DFT results

monoclinic MoReS4 [C2/m] / r2SCAN+rVV10 / density of states within about 0.4 eV of the Fermi energy 0.395 states/eV per atom
monoclinic Hf4TiN5 [C2/m], neutral Hf monovacancy (site 2 of 2), supercell of 30 atoms / SCAN / density of states within about 0.4 eV of the Fermi energy 0.240 states/eV per atom
orthorhombic Hf3CN2 [Immm] / GGA-PBEsol / density of states within about 0.4 eV of the Fermi energy 0.254 states/eV per atom
hexagonal ThGa2 [P6/mmm], biaxially strained by -0.75% in the (0001) plane / r²SCAN (remark: doubtful) / density of states within about 0.4 eV of the Fermi energy 0.275 states/eV per atom
hexagonal WTaTe4 [P-6m2], neutral Te monovacancy (next to 3 W), supercell of 24 atoms / r2SCAN+rVV10 (remark: doubtful) / density of states within about 0.4 eV of the Fermi energy 0.466 states/eV per atom
hexagonal TaSiC2 [P6_3mc], neutral Ta monovacancy, supercell of 32 atoms / GGA-PBE / density of states within about 0.4 eV of the Fermi energy 0.269 states/eV per atom
hexagonal Sc2AgTiN4 [P-6m2] / GGA-PBE / density of states within about 0.4 eV of the Fermi energy 0.209 states/eV per atom
Si3CGe2 [Cm], N substituting for C (site 1 of 2), 1 in 6 / GFN1-xTB (tight binding) / density of states within about 0.4 eV of the Fermi energy 0.113 states/eV per atom